Crystal, Symmetry, Method, Remark, Result
TiTaMo2O6 (titanium tantalum molybdenum oxide), R3, PBEsol, -, cell volume per atom 10.7 Å^3/atom
Ti-W-In compound Ti4WIn3, P4/mmm, MACE-MPA-0 (machine-learned potential), -, E_f -0.15 eV atom⁻¹
PbCdCu2S3Te, Cm, PBEsol, -, lowest zone-center optical phonon frequency (negative if imaginary) 52.26 cm⁻¹
Nb2FeIr3, Cmmm, PET-OMat-S (machine-learned potential), -, G_H 124.8 GPa; Hill-averaged Young's modulus 320.7 GPa; VRH Poisson's ratio 0.285; polycrystalline longitudinal elastic wave velocity v_l 5.234 km s⁻¹; transverse sound velocity v_t of the polycrystalline aggregate 2.871 km s⁻¹; Debye temperature (elastic) 386.8 K
Mo-Zn compound MoZn5, P-62m, PBEsol, -, bulk elastic modulus 124 GPa
CBr3F (tribromofluoromethane), Pnma, rVV10, -, cell volume per atom 25.1 Å^3/atom
NdHI2, R3m, MACE-MPA-0+D3(BJ) (machine-learned potential), not the ground state, bulk elastic modulus 20 GPa
Fe5Ni2, C2/m, MACE-MPA-0 (machine-learned potential), -, bulk elastic modulus 180 GPa